{"compound": "wurtzite GaN", "space_group": "P63mc", "system": "Cu on Ga's site, charge 0, spin 1, about Cs symmetry, nucleus: Cu with 4 N at 1.96 to 1.99 Å, part of the defect and with the most spin", "method": "HSE06 hybrid DFT", "remark": "not checked against measurements", "quadrupole coupling eQVzz/h of ⁶³Cu [MHz]": -65.7, "field-gradient asymmetry η": 0.19}
{"compound": "α-quartz SiO₂", "system": "Cu_Si, charge +1, spin 2, about C2 symmetry, nucleus: Cu with 4 O at 1.74 to 1.99 Å, part of the defect and with the most spin", "method": "HSE06 hybrid DFT", "remark": "not checked against measurements; a lower, rearranged state exists", "quadrupole coupling eQVzz/h of ⁶³Cu [MHz]": -80.0, "field-gradient asymmetry η": 0.46}
{"compound": "β-Ga₂O₃", "space_group": "No. 12", "system": "Cu_Ga, charge -1, spin 1/2, on the Ga site with 6 O at a mean 2.00 Å, about C1 symmetry, nucleus: Cu with 6 O at 1.95 to 2.25 Å, part of the defect and with the most spin", "method": "PBEsol on HSE06 geometries", "remark": "not checked against measurements", "quadrupole coupling eQVzz/h of ⁶³Cu [MHz]": -106}
{"compound": "alpha-Al₂O₃", "space_group": "No. 167", "system": "Cuᵢ, charge +2, spin 1/2, about Ci symmetry, nucleus: Cu with 6 O at 1.93 to 2.06 Å and 2 Al at 2.25 Å, part of the defect and with the most spin", "method": "r2SCAN on HSE06 geometries", "remark": "not checked against measurements", "quadrupole coupling eQVzz/h of ⁶³Cu [MHz]": 113}
{"compound": "diamond (C)", "system": "Cu_C, charge +1, spin 1, about C3v symmetry, nucleus: Cu with 7 C at 1.79 to 2.48 Å, part of the defect and with the most spin", "method": "r2SCAN on HSE06 geometries", "remark": "not checked against measurements", "quadrupole coupling eQVzz/h of ⁶³Cu [MHz]": -83.9}
{"compound": "4H-SiC", "space_group": "P63mc", "system": "Cu on Si's site, 4H polytype, charge 0, spin 3/2, on the hexagonal site of Si, about C3v symmetry, nucleus: Cu with 4 C at 2.01 to 2.02 Å, part of the defect and with the most spin", "method": "DD-PBE0 on HSE06 geometries", "remark": "not checked against measurements", "quadrupole coupling eQVzz/h of ⁶³Cu [MHz]": -2.45}